| Formula | Space group | Case | Functional | Remark | Result |
|---|---|---|---|---|---|
| BiMn2O6Sr | I4mm, No. 107 | uniaxial strain ε = -3.6% along [100] | DFT-PBEsol | - | magnetization M 0.70 Bohr magnetons per atom |
| CsGaOSe | Pmm2, No. 25 | P = 0.5 GPa | DFT-PBEsol | - | mean atomic volume 24.7 Å³/atom |
| AsGa2P | P3m1, No. 156 | P3m1 ordered phase, 17% dissimilar pairs | PBE+D3(BJ) | doubtful: it includes the strain energy of another functional's geometry | ΔE relative to the P3m1 ordered structure (33% unlike pairs) -0.105 meV per atom |
| N2WZr | P-3m1, No. 164 | - | SevenNet-l3i5 (machine-learned potential) | - | B0 326 GPa |